Computed values

Task: estimate the GGA-PBEsol result for La3LuCo4Sn2 (Amm2).
Answer: cell volume per atom 20.2 A^3/atom

Q: What does r2SCAN meta-GGA give for Pb2ZnSnTe4 (P2/m)?
A: The cell volume per atom is 31.2 A^3/atom.

Task: estimate the GFN1-xTB (tight binding) result for In7P3As3Sb (Imm2).
Answer: cell volume per atom 28.2 A^3/atom

Task: estimate the r2SCAN+D3(BJ) result for thiophosphoryl fluoride (Pmn21) (pressure: 2 GPa).
Answer: cell volume per atom 15.6 A^3/atom

Q: What does PET-OMat-S (machine-learned potential) give for Ba2Pd4Sn3Bi (P-4m2)?
A: The cell volume per atom is 25.7 A^3/atom.

Q: What does r2SCAN meta-GGA give for PuIn2 (Cmmm) (remark: not the ground state; doubtful: it relaxed to a cell whose proportions differ from the given one's by over 8%)?
A: The cell volume per atom is 25.9 A^3/atom.

Task: estimate the rVV10 result for C6H2Ga2Cl2O4 (P-1) (+0.8% axial strain in the [100] direction).
Answer: cell volume per atom 13.1 A^3/atom

Task: estimate the DFT-LDA result for TaWS2Se2 (P-3m1).
Answer: cell volume per atom 19.0 A^3/atom